First-principles data

formula & space group & functional & result \\
\hline
tetragonal TlBiPa₂O₈ & I4̄ & r2SCAN & ab-plane hole mass 0.65 m_0; mh* (∥ c) 26 m_0 \\
monoclinic YZnInTe₃ & P2₁/m & r2SCAN+rVV10 & hole effective mass mh* at 3° from [100] 0.24 m_0; mh* along b 0.37 m_0; hole effective mass at 3 degrees from the direction perpendicular to the ab plane 3.1 m_0 \\
Tl2Fe(SeO3)2 & C2/m & r2SCAN+U+rVV10 & m*h,a 9.8 m_0; mh* along b 18 m_0 \\
monoclinic K₂SrCd₂S₄ & C2/m & r2SCAN+rVV10 & mh* (∥ c) 0.46 m_0; mh* along b 3.5 m_0; effective hole mass mh along the reciprocal axis a* 37 m_0 \\
orthorhombic CsCuPuSe₃ & Cmcm & r2SCAN+rVV10 & mh* (∥ c) 0.95 m_0; m*h,a 6.1 m_0 \\
monoclinic SrCaN₂ & C2/m & r2SCAN & hole effective mass mh* at 18° from [100] 2.0 m_0; hole effective mass at 18 degrees from the direction perpendicular to the ab plane 3.1 m_0; mh* along b 5.3 m_0 \\
YCu2O4 & I41/a & r2SCAN & ab-plane hole mass 6.9 m_0; mh* (∥ c) 3.7 m_0 \\
CsNaHgS2 & Cmme & r2SCAN+rVV10 & mh* along b 0.99 m_0; mh* (∥ c) 1.7 m_0; m*h,a 30 m_0 \\
orthorhombic TlIn₂GaSe₄ & I222 & r2SCAN+rVV10 & mh* (∥ c) 0.34 m_0; mh* along b 0.35 m_0; m*h,a 2.9 m_0 \\
trigonal BaPtWO₆ & P312 & r2SCAN & ab-plane hole mass 1.3 m_0; mh* (∥ c) 3.2 m_0 \\
tetragonal RbLaTe₄ & P4/nbm & r2SCAN+rVV10 & ab-plane hole mass 0.33 m_0; mh* (∥ c) 34 m_0 \\
hexagonal RbCuTe & P6̄m2 & r2SCAN+rVV10 & ab-plane hole mass 0.29 m_0; mh* (∥ c) 7.6 m_0 \\
monoclinic K₆H₂ICl₃ & C2/m & r2SCAN+rVV10 & mh* along b 3.8 m_0; effective mass of holes at an angle of 22° to [101] 36 m_0 \\
tetragonal Cs₂Cu₂CrS₄ & P4₂/mcm & r2SCAN & ab-plane hole mass 0.82 m_0; mh* (∥ c) 15 m_0 \\
monoclinic MnSb₂N₄H₈S₄ & C2/c & r2SCAN+rVV10 & mh* along b 4.6 m_0; effective hole mass mh along the reciprocal axis a* 9.6 m_0 \\
monoclinic Cs₄AcO₄ & C2/m & r2SCAN+rVV10 & mh* along b 2.2 m_0; hole effective mass mh* at 6° from [100] 7.0 m_0; hole effective mass at 6 degrees from the direction perpendicular to the ab plane 40 m_0 \\
AlTe & R-3m & r2SCAN+rVV10 & ab-plane hole mass 1.3 m_0; mh* (∥ c) 0.17 m_0 \\
CsPrZnTe3 & Cmcm & r2SCAN+rVV10 & m*h,a 0.19 m_0; mh* along b 2.0 m_0; mh* (∥ c) 2.3 m_0 \\
orthorhombic CaZnOSe & Cmc2₁ & r2SCAN & m*h,a 0.21 m_0; mh* along b 1.7 m_0; mh* (∥ c) 2.2 m_0 \\
rhombohedral lithium peroxide & R3m & r2SCAN & ab-plane hole mass 2.0 m_0; mh* (∥ c) 4.8 m_0 \\
monoclinic Bi₂SbS₄I & C2/m & r2SCAN+rVV10 & hole effective mass at 19 degrees from the direction perpendicular to the ab plane 0.28 m_0; mh* along b 0.45 m_0; hole effective mass mh* at 19° from [100] 0.68 m_0 \\
monoclinic rubidium 2-thiobarbiturate & C2/m & r2SCAN & effective mass of holes at an angle of 5° to [101̄] 1.4 m_0; effective mass of holes at an angle of 6° to [101] 1.8 m_0 \\
trigonal CsSrIrH₆ & P312 & r2SCAN & ab-plane hole mass 32 m_0; mh* (∥ c) 49 m_0 \\
monoclinic Cu₁₁Mg₄O₁₅ & Pm & r2SCAN & mh* along b 1.1 m_0 \\